Calculated properties

individual molybdenum atom adsorbed on the (111) surface of aluminum under an equibiaxial compressive strain of 1.5% by transition-state theory on PBEsol with r2SCAN+rVV10's prefactor (remark: not checked against measurements; the search for paths was incomplete; a saddle lies slightly off the traced path; functionals disagree on its spin; only a scale, as the barrier is under 3 kT) -> Γ_hop per path in the easiest direction at 100 °C 2.1e+11 s⁻¹, Γ_hop per path in the easiest direction at 250 °C 4.6e+11 s⁻¹, Γ_hop per path in the easiest direction at 400 °C 7.2e+11 s⁻¹
Al4Sb3As in P-43m, interstitial Mn, an ordered alloy by r2SCAN+rVV10 with HSE06 band edges (remark: a lower state may be missing; spin-orbit coupling matters here, and is left out; less sure for a partly filled d or f shell) -> ε(2+/+) − E_v 0.83 eV, E_c − ε(2+/+) 0.59 eV
bare InP (110) surface, reaction SbH3(g) → SbH2* + H* (dissociative adsorption; SbH2 goes to the In atom and H to the P atom) at two bonded surface atoms (bare In and bare P), A_cell = 1.47 nm² by r2SCAN+rVV10 (remark: charges from the smooth valence density) -> transition-state Bader charge of the reacting phosphorus atom -0.76 e, transition-state Bader charge of the reacting indium atom 0.82 e, transition-state Bader charge of the reacting antimony atom 0.53 e, transition-state Bader charge of the reacting hydrogen atom -0.06 e
the product complex of the gas-phase ligand exchange RhF6 + TiCl4 → RhClF5 + TiCl3F, quartet by ωB97X-D3(BJ) -> Ti–F separation for the bond created by the reaction 1.73 Å, MBO(Ti–F) for the bond formed during the reaction 1.11
cubic RuAl in No. 221, Zn randomly substituted for Ru, Ru-site fraction 6%, overall site fraction 2.8/100 by r2SCAN on PBEsol geometries -> DOS at E_F 0.69 states/(eV atom)
single W adatom on Ni-substituted Cu(100) (Ni in 1/4 of the top layer) by GGA-PBEsol (remark: the same calculation in r2SCAN+rVV10 missed its lab check on metal adatoms; functionals disagree on its spin; the added element's arrangement is assumed) -> energy change on adsorbing an isolated atom on the surface (negative if bound) -4.911 eV
unsaturated bond on a Si atom bonded to three O atoms, close to the interface of SiO2 on Si0.5Ge0.5(001) strained to match Si, 3.6 Å into the amorphous SiO2 from interface 2, total charge 0, reaction: Si-H + HF → Si-F + H2 by RPBE (remark: one path at one site in one model; the reactants have a lower arrangement; not checked against measurements) -> activation barrier in the forward direction 1.06 eV, energy of reaction (final minus initial state) -1.61 eV
bilayer of BiTeCl (Cl-Bi-Te from the bottom) on BiTeCl (Te-Bi-Cl from the bottom) in AbC AbC stacking, stacking listed bottom to top, anions in uppercase by r2SCAN+rVV10 (remark: not checked against measurements) -> vdW gap d_vdW (atomic plane to atomic plane) 2.719 Å, rigid-layer shear mode frequency 14.0 cm-1, rigid-layer breathing mode frequency 22.4 cm-1